Computed values

Hf2NiPdCu2Ga2 (P-4m2) by r2SCAN => V_zz(Ga) 1.27 ×10²¹ V/m², EFG asymmetry parameter η at the Ga site 0.28, unsigned quadrupole coupling constant (QCC) of Ga 5.25 MHz, highest nuclear quadrupole resonance frequency of gallium 2.66 MHz
Mg2Ag4Zn3 (No. 12) by r2SCAN => volume 17 Å³/atom
Zr2CuGa3 (No. 8) by r2SCAN => elastic modulus c44 101 GPa, elastic modulus c55 63.3 GPa, elastic modulus c66 93.7 GPa, elastic modulus c15 -1.1 GPa, elastic modulus c25 11.3 GPa, elastic modulus c35 -2.1 GPa
Li2SiAs2 (No. 72) by r2SCAN shifted to the HSE06 gap => static index of refraction (electronic only) 2.89, ε_inf 8.37, refractive index n (λ = 589 nm) 3.44, static electronic birefringence 0.624, 589 nm birefringence 0.967, optical absorption edge at 1 μm⁻¹ (direct transitions only) 2.04 eV
Ba2La3Se6 (No. 12) by r2SCAN+rVV10 => volume-normalized absorption cross section of a small nanosphere in water (400–700 nm) 1.8 μm²/μm³, volume-normalized absorption cross section of a small nanosphere in water (700–1350 nm) 2.8 μm²/μm³
tungsten dichloride dioxide (No. 26) by r2SCAN+rVV10 => valence band DOS mass 4.2 m_e, N_v at 300 K 2.2e+20 per cm³, splitting of the top two valence bands 0.00 eV
Rh4ZnB3 (No. 47) by r2SCAN => closest Rh–B contact distance 2.09 Å, closest Rh–Zn contact distance 2.71 Å
Pd8InP2 (C2/m) by r2SCAN => interband contribution to ε_2 at 3 eV 9.5, interband contribution to ε_2 at 5 eV 6.4
C15H9F5N2O (No. 2) by r2SCAN+rVV10 => splitting of the top two valence bands 0.04 eV
Mg4TaPt5 (No. 123) by r2SCAN => plasma energy 5.70 eV, rms electron group velocity at E_F 7.62 ×10⁵ m/s, λ × ρ_0 12.7 ×10⁻¹⁶ Ω m², ħω_p,min 5.54 eV, highest plasma frequency ω_p in any direction 5.78 eV, product of bulk resistivity and mean free path (ρ_0λ) along the optimal axis 11.9 ×10⁻¹⁶ Ω m²
Ba4Ga(CN2)N3 (P21/c) by r2SCAN => hole mass parallel to the c-axis 1.1 m_e, m*_h,b 1.3 m_e
CaMo2O4 (No. 8) by r2SCAN+U shifted to the HSE06 gap => refractive index at 589 nm at 22° to the c axis 2.31, b-axis refractive index at 589 nm 2.32, refractive index n at 35° from [100] (λ = 589 nm) 2.35